Simulation summary

| Crystal | Functional | Remark | Migration barrier of the pair of substitutional Ag and a vacancy on Cu sites (along [001]) [eV] | Migration barrier of the pair of substitutional Ag and a vacancy on Cu sites (along [1-30]) [eV] |
|---|---|---|---|---|
| intergranular diffusion of Ag along the Σ5 (310)[001] symmetrical tilt boundary in fcc Cu | RPBE | the same calculation in r2SCAN missed its lab check | 0.99 | 1.09 |